## cubic diamond (C), NV center (NC–VC), charge +1, C3v symmetry, atom: the defect's N, with 3 C as neighbours
HSE06 at r2SCAN's lattice results
highest single-atom vibrational wavenumber with all other atoms frozen: 935 cm⁻¹

## 4H-SiC [P63mc], Cr on C's site, 4H polytype, quasi-cubic (k) C site, neutral, 2 unpaired electrons, Cr relaxed off the site, like an interstitial beside a vacancy
r2SCAN + T-matrix results
remark: not checked against measurements; leaves out scattering by the defect's spin or reorientation
lowest resonance frequency of phonon scattering from scattering phase shifts, sharp and broad resonances alike: 5.6 THz